Simulation summary

DFT-LDA run on perovskite SrTiO3 with 2 interstitial H and 1 Sr vacancy in 8 formula units, lowest arrangement found, stress-free, space group Pm, pseudocubic axes a ≤ b ≤ c, single domain at 0 K and fixed strain (remark: the same calculation in r2SCAN+rVV10 missed its lab check; the cell is polar, so this may be a frozen ferroelectric's response; omits the quantum motion that keeps real SrTiO3 non-polar) finished: minimum principal static relative permittivity = 41.9, intermediate principal value of the static permittivity tensor = 114, maximum principal static relative permittivity = 142
DFT (PBEsol) run on (In, Sb) co-doped anatase TiO2 (1 In_Ti + 1 Sb_Ti in 8 f.u.), lowest arrangement found, stress-free, space group P1, the ideal anatase cell's axes a ≤ b, single domain at 0 K and fixed strain (remark: the same calculation in r2SCAN+rVV10 missed its lab check; the cell is polar, so this may be a frozen ferroelectric's response) finished: minimum principal static relative permittivity = 21.5, intermediate principal value of the static permittivity tensor = 46.3, maximum principal static relative permittivity = 84.6
DFT-LDA run on TiO2 in the rutile structure with Al on 2 of the Ti sites and 1 O site left vacant in 16 formula units, lowest arrangement found, (110) film strained 50% of the way to the lattice of SnO2, space group Cm, the ideal rutile cell's axes a ≤ b, single domain at 0 K and fixed strain (remark: the same calculation in r2SCAN+rVV10 missed its lab check; the rutile cell can't hold a distortion that may lower it; for one orientation of the dopants; the cell is polar, so this may be a frozen ferroelectric's response; undoped rutile TiO2 comes out much too soft) finished: minimum principal static relative permittivity = 41.6, intermediate principal value of the static permittivity tensor = 166, maximum principal static relative permittivity = 201
DFT (PBEsol) run on Be-doped rock-salt MgO (4 Be replacing Mg in 16 formula units), one quasi-random cell, (111) film clamped to the lattice of TiN, space group P1, pseudocubic axes a ≤ b ≤ c, single domain at 0 K and fixed strain (remark: the same calculation in r2SCAN+rVV10 missed its lab check; for one orientation of the dopants; r2SCAN+rVV10 misses the rise in permittivity seen in real (Be,Mg)O films) finished: minimum principal static relative permittivity = 9.35, intermediate principal value of the static permittivity tensor = 9.79, maximum principal static relative permittivity = 12.0
DFT-LDA run on perovskite CaTiO3:Ta,N (1 Ta_Ti + 1 N_O per 8 f.u.), lowest arrangement found, stress-free, space group P1, pseudocubic axes a ≤ b ≤ c, single domain at 0 K and fixed strain (remark: the same calculation in r2SCAN+rVV10 missed its lab check; functionals disagree on how polar it is; the cell is polar, so this may be a frozen ferroelectric's response; r2SCAN+rVV10 overestimates undoped CaTiO3's permittivity) finished: minimum principal static relative permittivity = 141, intermediate principal value of the static permittivity tensor = 228, maximum principal static relative permittivity = 550
DFT-LDA run on rutile TiO2 with 1 Si for Ti in 8 formula units, (101) film clamped to the lattice of RuO2, space group P-1, the ideal rutile cell's axes, single domain at 0 K and fixed strain (remark: the same calculation in r2SCAN+rVV10 missed its lab check; undoped rutile TiO2 comes out much too soft) finished: minimum principal static relative permittivity = 73.9, intermediate principal value of the static permittivity tensor = 87.7, maximum principal static relative permittivity = 119
DFT-LDA run on rock-salt MgO with 4 Be for Mg in 16 formula units, one quasi-random cell, (001) film at -2% biaxial strain, space group P1, pseudocubic axes a ≤ b, single domain at 0 K and fixed strain (remark: the same calculation in r2SCAN+rVV10 missed its lab check; r2SCAN+rVV10 misses the rise in permittivity seen in real (Be,Mg)O films) finished: minimum principal static relative permittivity = 8.06, intermediate principal value of the static permittivity tensor = 9.57, maximum principal static relative permittivity = 13.2
DFT-LDA run on rutile TiO2 codoped with 1 Mg_Ti and 2 Sb_Ti per 8 f.u., lowest arrangement found, stress-free, space group Imm2, the ideal rutile cell's axes a ≤ b, single domain at 0 K and fixed strain (remark: the same calculation in r2SCAN+rVV10 missed its lab check; functionals disagree over twofold along one direction; the cell is polar, so this may be a frozen ferroelectric's response; undoped rutile TiO2 comes out much too soft) finished: minimum principal static relative permittivity = 31.6, intermediate principal value of the static permittivity tensor = 60.4, maximum principal static relative permittivity = 144
DFT (PBEsol) run on TiO2 in the rutile structure with Gd on 2 of the Ti sites and 1 O site left vacant in 8 formula units, lowest arrangement found, stress-free, space group Imm2, the ideal rutile cell's axes a ≤ b, single domain at 0 K and fixed strain (remark: the same calculation in r2SCAN+rVV10 missed its lab check; its symmetry isn't settled; undoped rutile TiO2 comes out much too soft) finished: minimum principal static relative permittivity = 14.2, intermediate principal value of the static permittivity tensor = 49.5, maximum principal static relative permittivity = 52.9
DFT (PBEsol) run on perovskite BaTiO3 with 2 Nb for Ti and 1 Ba vacancy in 8 formula units, lowest arrangement found, stress-free, space group Cm, pseudocubic axes a ≤ b ≤ c, single domain at 0 K and fixed strain (remark: the same calculation in r2SCAN+rVV10 missed its lab check; the cell is polar, so this may be a frozen ferroelectric's response) finished: minimum principal static relative permittivity = 75.0, intermediate principal value of the static permittivity tensor = 78.6, maximum principal static relative permittivity = 112
r²SCAN+rVV10 with PBEsol's Born charges and ε∞ run on rutile TiO2 with 1 Ga for Ti and 1 interstitial Li in 8 formula units, lowest arrangement found, stress-free, space group P-1, the ideal rutile cell's axes a ≤ b, single domain at 0 K and fixed strain (remark: this method missed its lab check; a very soft mode makes the permittivity uncertain along one axis; functionals disagree over twofold along one direction; undoped rutile TiO2 comes out much too soft) finished: minimum principal static relative permittivity = 107, intermediate principal value of the static permittivity tensor = 143, maximum principal static relative permittivity = 235
r²SCAN+rVV10 with PBEsol's Born charges and ε∞ run on rutile TiO2 with 2 Ga for Ti and 1 O vacancy in 16 formula units, lowest arrangement found, stress-free, space group Cm, the ideal rutile cell's axes a ≤ b, single domain at 0 K and fixed strain (remark: this method missed its lab check; a very soft mode makes the permittivity uncertain along one axis; functionals disagree on how polar it is; the cell is polar, so this may be a frozen ferroelectric's response; undoped rutile TiO2 comes out much too soft) finished: minimum principal static relative permittivity = 89.8, intermediate principal value of the static permittivity tensor = 199, maximum principal static relative permittivity = 497
DFT (PBEsol) run on RP-type layered perovskite Ca2ZrO4, (001) film at 0% biaxial strain, space group Pbca, the ideal Ruddlesden-Popper cell's axes a ≤ b, single domain at 0 K and fixed strain (remark: not checked against measurements) finished: minimum principal static relative permittivity = 15.4, intermediate principal value of the static permittivity tensor = 24.9, maximum principal static relative permittivity = 26.1
DFT (PBEsol) run on SrTiO3 (perovskite, 8 f.u. cell, 5 Ba in place of Sr), one quasi-random cell, stress-free, space group Cm, pseudocubic axes a ≤ b ≤ c, single domain at 0 K and fixed strain (remark: the same calculation in r2SCAN+rVV10 missed its lab check; functionals disagree over twofold along one direction; the cell is polar, so this may be a frozen ferroelectric's response; omits the quantum motion that keeps real SrTiO3 non-polar) finished: minimum principal static relative permittivity = 53.5, intermediate principal value of the static permittivity tensor = 110, maximum principal static relative permittivity = 112
DFT-LDA run on coherent rutile TiO2/GeO2 multilayer with periodic (110) stacking, 3 and 1 cation planes in turn, stress-free, space group Pmmm, the ideal rutile cell's axes a ≤ b, single domain at 0 K and fixed strain (remark: the same calculation in r2SCAN+rVV10 missed its lab check; undoped rutile TiO2 comes out much too soft) finished: minimum principal static relative permittivity = 47.1, intermediate principal value of the static permittivity tensor = 89.0, maximum principal static relative permittivity = 203
r²SCAN+rVV10 with PBEsol's Born charges and ε∞ run on perovskite BaSnO3, (111) film at 0% biaxial strain, space group Pm-3m, pseudocubic axes a ≤ b ≤ c, single domain at 0 K and fixed strain (remark: not checked against measurements) finished: minimum principal static relative permittivity = 18.2, intermediate principal value of the static permittivity tensor = 18.4, maximum principal static relative permittivity = 18.4
r²SCAN+rVV10 with PBEsol's Born charges and ε∞ run on SrTiO3 (perovskite, 8 f.u. cell, 4 Zr in place of Ti), one quasi-random cell, stress-free, space group Cc, pseudocubic axes a ≤ b ≤ c, single domain at 0 K and fixed strain (remark: this method missed its lab check; the cell is polar, so this may be a frozen ferroelectric's response; omits the quantum motion that keeps real SrTiO3 non-polar) finished: minimum principal static relative permittivity = 46.8, intermediate principal value of the static permittivity tensor = 61.8, maximum principal static relative permittivity = 82.4
r²SCAN+rVV10 with PBEsol's Born charges and ε∞ run on coherent rutile TiO2/HfO2 multilayer with periodic (110) stacking, 1 and 1 cation planes in turn, stress-free, space group Pm, the ideal rutile cell's axes a ≤ b, single domain at 0 K and fixed strain (remark: this method missed its lab check; the cell is polar, so this may be a frozen ferroelectric's response; undoped rutile TiO2 comes out much too soft) finished: minimum principal static relative permittivity = 27.0, intermediate principal value of the static permittivity tensor = 42.1, maximum principal static relative permittivity = 123
DFT (PBEsol) run on anatase TiO2 with 2 Ge for Ti in 8 formula units, one quasi-random cell, stress-free, space group C2/m, the ideal anatase cell's axes a ≤ b, single domain at 0 K and fixed strain (remark: the same calculation in r2SCAN+rVV10 missed its lab check) finished: minimum principal static relative permittivity = 22.3, intermediate principal value of the static permittivity tensor = 35.3, maximum principal static relative permittivity = 38.6
DFT (PBEsol) run on SrTiO3 perovskite with 2 Sc on Ti sites and 1 oxygen vacancy per 8 f.u., lowest arrangement found, stress-free, space group P1, pseudocubic axes a ≤ b ≤ c, single domain at 0 K and fixed strain (remark: the same calculation in r2SCAN+rVV10 missed its lab check; a very soft mode makes the permittivity uncertain along one axis; the cell is polar, so this may be a frozen ferroelectric's response; omits the quantum motion that keeps real SrTiO3 non-polar) finished: minimum principal static relative permittivity = 64.1, intermediate principal value of the static permittivity tensor = 117, maximum principal static relative permittivity = 183
DFT-LDA run on Ce-alloyed anatase TiO2 with 4 Ce on the Ti sublattice per 8 formula units, one quasi-random cell, stress-free, space group P21, the ideal anatase cell's axes a ≤ b, single domain at 0 K and fixed strain (remark: the same calculation in r2SCAN+rVV10 missed its lab check; the anatase cell is probably only metastable; the anatase cell is partly reconstructed; functionals disagree on how polar it is; one mode may be slightly unstable) finished: minimum principal static relative permittivity = 23.8, intermediate principal value of the static permittivity tensor = 24.6, maximum principal static relative permittivity = 37.4
DFT (PBEsol) run on perovskite CaTiO3:Y,Al (2 Y_Ca + 2 Al_Ti per 8 f.u.), one quasi-random cell, stress-free, space group P1, pseudocubic axes a ≤ b ≤ c, single domain at 0 K and fixed strain (remark: the same calculation in r2SCAN+rVV10 missed its lab check; the perovskite cell's tilts and polarity may come from its cation order; the cell is polar, so this may be a frozen ferroelectric's response; r2SCAN+rVV10 overestimates undoped CaTiO3's permittivity) finished: minimum principal static relative permittivity = 62.7, intermediate principal value of the static permittivity tensor = 67.9, maximum principal static relative permittivity = 83.0
DFT (PBEsol) run on Hf-site co-substituted SrHfO3 perovskite (1 Y + 1 Ta, 8-f.u. cell), lowest arrangement found, stress-free, space group P-1, pseudocubic axes a ≤ b ≤ c, single domain at 0 K and fixed strain (remark: the same calculation in r2SCAN+rVV10 missed its lab check) finished: minimum principal static relative permittivity = 29.1, intermediate principal value of the static permittivity tensor = 37.0, maximum principal static relative permittivity = 42.9
r²SCAN+rVV10 with PBEsol's Born charges and ε∞ run on coherent rutile TiO2/SiO2 multilayer with periodic (100) stacking, 1 and 1 cation planes in turn, stress-free, space group Cmmm, the ideal rutile cell's axes, single domain at 0 K and fixed strain (remark: this method missed its lab check; undoped rutile TiO2 comes out much too soft) finished: minimum principal static relative permittivity = 19.1, intermediate principal value of the static permittivity tensor = 33.5, maximum principal static relative permittivity = 126